Calculated properties

| Crystal | Space group | System | Method | Remark | Result | experiment |
|---|---|---|---|---|---|---|
| bare W(110) versus amorphous Si3N4 with 4.3 NH2 and 4.3 NH per nm² | - | initial uptake of HfCl4 after the inhibitor hexafluoroacetylacetone (enol) (100 Pa; a layer with a one-molecule gap in each cell wherever it stays), precursor at 10 Pa | transition-state theory on rev-vdW-DF2//r²SCAN+rVV10 (no better than guessing on published processes) | this method missed its lab check on sticking probabilities; first steps on ideal surfaces, not a film's selectivity; one patch of a glass that a learned potential made; the limits are for a further step that takes 1 s or no time; the slab has a lower form; this approach missed its lab check on selectivity; uptake on Si3N4 may be too high; uptake on W(110) may be too high | lower bound on log10(r_uptake on W(110) / r_uptake on Si3N4) at 250 °C 0.0; upper bound of log_10(r_W(110)/r_Si3N4), r = uptake rate, at 250 °C 2.3 | - |
| He–Ca pair (neutral atoms, isolated) | - | lowest electronic state found, spin-unrestricted | scalar-relativistic CCSD(T) | unlike r2SCAN's | twice the total spin projection (2S_z) at 0.15 Å 0.00; twice the total spin projection (2S_z) at 0.45 Å 0.00; twice the total spin projection (2S_z) at 0.5 Å 0.00 | - |
| a-InGaZnO (In:Ga:Zn = 1:3:6) | - | O atom (bonded to 1 Ga and 3 Zn; 3.47 Å from the defect) at an O vacancy holding one H (charge +1; as H on metal; the missing O was bonded to 1 In, 1 Ga and 2 Zn; nearest metals Ga at 1.9 Å, Zn at 2.0 Å, Zn at 2.4 Å, In at 2.8 Å and Zn at 3.6 Å) | LAK on r²SCAN geometries | such values missed their lab check; a learned potential made the glass | ¹⁷O QCC (C_Q) 3.12 MHz | - |
| cubic Y2O3 | Ia-3 | Al on Y's site next to Si on Y's site, charge -1, C1 symmetry, local vibrational mode: the 3rd highest of 5 found about its light atoms, mainly a stretch of O-Al | HSE06 at r²SCAN's lattice | its lab check passed, but had no case like this; the structure may be metastable in r2SCAN | harmonic frequency 666 cm^-1 | - |
| gaseous GaBr3(NH2Me) | - | - | PBE0-D3(BJ) | - | μ 6.10 D; highest occupied molecular orbital (HOMO) energy -7.92 eV; calculated energy difference between the LUMO and the HOMO 6.71 eV; ZPE correction to the electronic energy 186.4 kJ/mol; standard-state entropy at 298 K 441 J/(mol K); harmonic ν̃ of the most intense IR band 1060 cm^-1 | - |
| polar orthorhombic (space group No. 29) Hf0.5Zr0.5O2 with Ge on 3.12% of cation sites and uncompensated V_O on 3.12% of the O sublattice | - | stress-free, one quasi-random Zr16Hf15GeO62 cell, single domain, axis 1 the long one and 3 along the polarization as counted from fluorite | DFT-PBEsol | not checked against measurements | stress-form piezoelectric constant (e33) -1.48 C/m2; stress-form piezoelectric constant (e31) -1.51 C/m2; stress-form piezoelectric constant (e32) -1.74 C/m2; stress-form piezoelectric constant (e15) -0.22 C/m2; stress-form piezoelectric constant (e24) 0.71 C/m2 | - |
| gas-phase ion-pair formation e⁻ + InMe2(SH) → InMe2⁺ + SH⁻ + e⁻ | - | - | B2GP-PLYP-D3(BJ)//ωB97X-D3(BJ) | not checked against measurements | thermochemical threshold at 0 K 7.00 eV | - |
| clean AlN(10-10) | - | S atom (bonded to H and C, and to Al of the surface) of intact adsorbed EtSH, coverage 1.08 per nm² | r²SCAN ΔSCF on r²SCAN+rVV10 geometries | not checked against measurements; at best metastable, as a reacted form is lower | shift in sulfur 2p3/2 binding energy from that of sulfur bonded to hydrogen and carbon in ethanethiol vapour 0.23 eV; initial-state part of the S 2p3/2 shift (relative to S bonded to H and C in gaseous EtSH) 1.93 eV; final-state (screening) part of the S 2p3/2 shift (relative to S bonded to H and C in gaseous EtSH) -1.70 eV | - |
| O vacancy close to the GaN(0001)/Al2O3 interface | - | 3.8 Å into the amorphous Al2O3 from interface 2, the N face, (000-1), of GaN against Al2O3, at a site bonded to 4 Al | DFT-r2SCAN | one site in one model; shallow levels aren't counted; a lower structure may be missing | charge state stable throughout the band gap of GaN 2 e | - |
| gaseous MoO(OMe) | - | name: methoxooxomolybdenum | binary-encounter-Bethe (BEB) theory on Hartree-Fock orbitals with an ωB97M-V threshold | not checked against measurements; Hartree-Fock's electronic state may differ from DFT's | ionization rate constant K_iz for Maxwellian electrons at T_e = 2 eV 3.7e-16 m³/s; ionization rate constant K_iz for Maxwellian electrons at T_e = 3 eV 2.3e-15 m³/s; ionization rate constant K_iz for Maxwellian electrons at T_e = 5 eV 1.3e-14 m³/s; ionization rate constant K_iz for Maxwellian electrons at T_e = 10 eV 6.7e-14 m³/s | - |
| gaseous MnCl | - | name: manganese monochloride | ωB97X-D3(BJ) | - | distance between Mn and Cl 2.239 angstrom | - |
| gas-phase ion-pair formation e⁻ + GeMe2Br → GeMeBr⁺ + CH3⁻ + e⁻ | - | - | ωB97M-V//ωB97X-D3(BJ) | not checked against measurements | thermochemical threshold at 0 K 10.28 eV | - |
| the gas-phase protolysis MoF6 + HCOOH → Mo(HCOO)F5 + HF | - | - | r²SCAN-D4//ωB97X-D3(BJ) | the same calculation in ωB97M-V missed its lab check on transition metals' reaction enthalpies | ΔH_rxn at 298 K 41.9 kJ/mol | - |
| pseudomorphic Rh on Au(100) | - | 1 monolayer | r²SCAN+rVV10 | - | vacuum level relative to the Fermi level 5.17 eV; d_min(first layer–Au_sub) 2.76 angstrom; Bader partial charge per atom in the first layer 0.08 e; magnitude of the Hirshfeld spin moment per top-layer atom 1.24 μ_B; surface d-band center vs. E_F, top layer -1.41 eV | - |
| diamond cubic Si | Fd-3m | Mg on Si's site, charge +1, spin 3/2, about Td symmetry, nucleus: Si with 4 Si at 2.33 to 2.36 Å, 3.9 Å from the atom with the most spin, mean of 12 alike | PBEsol on HSE06 geometries | a mean over unlike nuclei or directions | Voronoi spin population of the atom 0.033 electrons | - |
| baddeleyite-type hafnium(IV) oxide | - | Cu_Hf, charge -2, spin 1/2, about C1 symmetry, nucleus: O with 1 Cu at 1.93 Å and 2 Hf at 2.01 to 2.08 Å, 1.93 Å from the atom with the most spin | DFT-HSE06 | - | ¹⁷O principal hyperfine coupling constant (smallest in magnitude) -34.6 MHz; intermediate-magnitude principal value of the ¹⁷O hyperfine tensor -35.0 MHz; largest-magnitude principal value of the ¹⁷O hyperfine tensor -69.8 MHz; core-polarisation term of the isotropic ¹⁷O HFCC 8.83 MHz | - |
| a-InGaZnO (In:Ga:Zn = 2:2:1) | - | O atom (bonded to 2 In and 1 Ga; 3.89 Å from the defect) at interstitial H (charge +1; as a hydroxyl; nearest metals Ga at 2.3 Å, Ga at 2.4 Å, Ga at 2.6 Å, Zn at 2.7 Å and In at 2.7 Å) | DFT-r2SCAN | such values missed their lab check; a learned potential made the glass | ¹⁷O QCC (C_Q) 4.83 MHz; asymmetry η_Q of the quadrupole coupling tensor 0.43 | - |
| Cl/Ru(0001) with 7.9 Cl atoms nm⁻² adsorbed on the originally clean surface | - | removal of one surface atom as RuCl4(g), 0.76 nm² cell | RPBE//r²SCAN+rVV10 | not checked against measurements; an upper bound | lowest-energy removal cost among the sites examined, any ligands taken off the surface 5.39 eV | - |
| zinc-blende InSb | F-43m | Cr on In's site | DD-RSH-CAM | an unsure finite-size correction; spin-orbit coupling matters here, and is left out; may be too deep; less sure for a partly filled d or f shell; this method missed its lab check | transition level ε(-/0) measured from the VBM 0.17 eV; transition level ε(-/0) measured down from the CBM 0.26 eV | InSb (zincblende, F-43m): defect level above the valence band 0.07 eV (for Cr, acceptor) |
| ScH2⁻ formation through loss of neutral OH in DEA to gaseous ScH2(OH) | - | - | CCSD(T)//ωB97X-D3(BJ) | not checked against measurements | thermochemical threshold at 0 K 5.01 eV | - |
| TiSi2 | Fddd | W on Ti's site at the stacking fault on (001), with a shift of 1/4[110], axes b < a < c | PBEsol on r²SCAN geometries | not checked against measurements | ΔE_seg (site adjacent to the fault plane, nearest position, negative = segregation favored) -0.089 eV | - |
| W (wolfram) | - | Vac_W | DFT-r2SCAN | the same calculation in PBEsol missed its lab check | one third of the trace of the isotropic elastic dipole tensor, Tr(P)/3 (positive if the defect expands the lattice) -11.5 eV | - |
| vacancy-compensated Eu-doped Hf0.5Zr0.5O2 (monoclinic, P21/c) with 6.25% Eu on cation sites and 1.56% vacancies on O sites | - | stress-free, one quasi-random Hf15Zr15Eu2O63 cell | DFT-PBEsol | - | mean static dielectric constant at fixed strain 19.3; lowest eigenvalue of the clamped static dielectric tensor 16.0; intermediate principal value of the clamped static dielectric tensor 20.1; highest principal static relative permittivity at constant strain 21.7 | - |
| GaS/Ga2S3 heterobilayer with polar α-In2Se3-type Ga2S3 | - | 1×1 on 1×1 cells, the polar layer strained to fit, the polar layer's dipole towards GaS, which lies on its fourfold side | rev-vdW-DF2 | not checked against measurements | E_b 15.99 meV/Å²; interlayer spacing d (between the facing atomic planes) 3.120 angstrom; electrostatic potential difference (top vacuum minus bottom vacuum) 1.417 V | - |
| Al2O3 on the As-terminated (001) face of In0.5Ga0.5As | - | As atom (bonded to 1 Al at 2.44 Å, 1 As at 2.49 Å, 1 Ga at 2.59 Å and 1 In at 2.70 Å; 4.8 Å from the defect's centre; 1.1 Å into the In0.5Ga0.5As from the interface) at a regular As-As bond with added H (charge +1; 1.4 Å into the In0.5Ga0.5As from the interface) in a stack | HSE06 ΔSCF | atoms' shifts narrowly missed their lab check; one small model of the interface; the alloy is an ordered stand-in | shift in the arsenic 3d core-electron binding energy from its mean inside the pristine In0.5Ga0.5As 0.51 eV | - |
| ZnO (zinc monoxide) | - | N_O–N_O, charge +1, spin 1/2, about C1 symmetry, nucleus: Zn with 3 O at 1.92 to 1.93 Å and 1 N at 2.11 Å, 2.82 Å from the atom with the most spin | DFT-HSE06 | this charge is never the stable one | zinc-67 nuclear quadrupole coupling constant (NQCC) 40.2 MHz; asymmetry of the EFG tensor 0.05; Voronoi spin population of the atom 0.025 electrons; integrated s spin density inside the atomic PAW sphere 0.006 electrons; atomic p spin population ρ_p (PAW sphere) 0.011 electrons; N_d↑ − N_d↓ in the atom's PAW sphere 0.007 electrons | - |
| Ne–Ga pair (neutral atoms, isolated) | - | lowest electronic state found, head-on collision, by centre-of-mass energy | scalar-relativistic LDA | not checked against measurements | closest-approach distance at 1000 eV 0.4231 angstrom; closest-approach distance at 3000 eV 0.2778 angstrom | - |
| gas-phase dissociation SiH3(iPr-amd) → SiH3 + iPr-amd | - | iPr-amd: N,N'-diisopropylacetamidinato | PBE0-D3(BJ)//ωB97X-D3(BJ) | not checked against measurements | bond dissociation energy at 0 K 3.72 eV | - |
| amorphous SiO2 surface at a coverage of 4.1 OH per nm² | - | Al atom (in AlCl; bonded to Cl, and to 3 O of the surface) of the adsorbed product of the step O-H* + O-AlMeCl* → (O)2AlCl* + CH4 (earlier: AlMe2Cl monomer binds at O-H and loses Me as CH4), coverage 0.69 per nm² | r²SCAN+rVV10 | one small patch, and a learned potential made the glass; the surface is metastable, as it has a lower form; the product may have lower forms | interatomic distance between bonded Al and Cl atoms 2.11 angstrom; shortest Al–O bond length to the surface 1.73 angstrom; maximum bond length r_max(Al–O_surf) 1.98 angstrom; z coordinate relative to the highest non-hydrogen atom of the slab without adsorbate -0.3 angstrom | - |
| second intermediate in the aqueous cleavage of the Si-Si bond of Si(SiH3)F2-SiH3 (a cluster model of silicon) by water | - | 3 further explicit waters, in pure water, associative path; at this point: with the bond broken and a new group on the center | ωB97M-V/SMD//B3LYP-D4 | - | q_IAO(central Si) 1.62 e; q_IAO(leaving Si) -0.23 e; Si-O Wiberg bond order (new bond) 0.80 | - |
| Ca/Zr co-substituted wurtzite Al0.75Sc0.25N with cation-site fractions of 8.33% Ca and 8.33% Zr | - | stress-free, one quasi-random Al28Sc12Zr4Ca4N48 cell | DFT-r2SCAN | - | ε_11^S (static, ⊥ c) 10.15; static relative permittivity ε_r along c at constant strain 14.55 | - |
| bare Mo(110) | - | reaction Ru(tmm)(CO)3 → Ru(tmm)(CO)2* + CO* (Ru(tmm)(CO)3 = tricarbonyl(trimethylenemethane)ruthenium) at a full inhibitor layer of acetylacetone (enol) (bound by Hacac → C5H7O2* + ½ H2; 3.3 per nm²), 1.54 nm² cell | optB88-vdW//r²SCAN+rVV10 | not checked against measurements; a higher saddle may lie on the way; an unconfirmed saddle | ΔE‡ relative to the separated reactants 2.37 eV; transition-state energy relative to the adsorbed state 3.02 eV; ΔE‡ shift of the TS level by the inhibitor (inhibited − uninhibited, best site on each) 6.86 eV | - |